Simulation summary

* RbCuThS3 in Cmcm: r²SCAN+rVV10 electron density of states mass 1.1 m_e, effective density of conduction states at 300 K 2.9e+19 per cm³, distance to the next conduction band 0.21 eV, hole mass 2.1 m_e, hole density of states mass 3.9 m_e, effective density of valence states at 300 K 2e+20 per cm³
* dipotassium tetrachlorocobaltate (K2CoCl4) in P21/m: r²SCAN+U+rVV10 electron density of states mass 17 m_e, effective density of conduction states at 300 K 1.7e+21 per cm³, distance to the next conduction band of its spin 0.00 eV, hole mass 11 m_e, hole density of states mass 10 m_e, effective density of valence states at 300 K 8e+20 per cm³
* Li2MgCdBi2 in P-4m2: r²SCAN+rVV10 electron density of states mass 0.027 m_e, effective density of conduction states at 300 K 1.1e+17 per cm³, distance to the next conduction band 0.90 eV, hole mass 0.31 m_e, hole density of states mass 0.80 m_e, effective density of valence states at 300 K 1.8e+19 per cm³
* C24H18N4O6PdS2 in P-1: r²SCAN+rVV10 electron density of states mass 9.9 m_e, effective density of conduction states at 300 K 7.8e+20 per cm³, distance to the next conduction band 0.01 eV, hole mass 11 m_e, hole density of states mass 11 m_e, effective density of valence states at 300 K 9.8e+20 per cm³
* Li2AgNpCl8 in P-1: r²SCAN+rVV10 electron density of states mass 2.6 m_e, effective density of conduction states at 300 K 1.1e+20 per cm³, distance to the next conduction band of its spin 1.18 eV, distance to the conduction bottom of the other spin 1.73 eV, hole mass 8.6 m_e, hole density of states mass 5.2 m_e
* AgCu2TeO6 in C2/c: r2SCAN electron density of states mass 6.0 m_e, effective density of conduction states at 300 K 3.6e+20 per cm³, distance to the next conduction band of its spin 0.04 eV, hole mass 5.2 m_e, hole density of states mass 8.5 m_e, effective density of valence states at 300 K 6.2e+20 per cm³
* AuTaF6 in R-3: r2SCAN electron density of states mass 0.88 m_e, effective density of conduction states at 300 K 2.1e+19 per cm³, distance to the next conduction band 1.56 eV, hole mass 5.1 m_e, hole density of states mass 16 m_e, effective density of valence states at 300 K 1.6e+21 per cm³
* C18H12Cl2N2O in P-1: r²SCAN+rVV10 electron density of states mass 5.2 m_e, effective density of conduction states at 300 K 3e+20 per cm³, distance to the next conduction band 0.18 eV, hole mass 12 m_e, hole density of states mass 8.6 m_e, effective density of valence states at 300 K 6.4e+20 per cm³